Calculated properties

compound  space group  functional  direct optical absorption onset E_onset at 1 μm⁻¹ [eV]  calculated absorption onset relative to the band gap [eV]  direct optical absorption onset E_onset at 10 μm⁻¹ [eV]  α at 589 nm (direct transitions only) [per μm]  ideal PCE at 0.5 μm absorber thickness (direct transitions only) [%]
Cs2PtF6  P-3m1  r2SCAN shifted to the HSE06 gap  5.12  0.16  7.33  0.00  0.0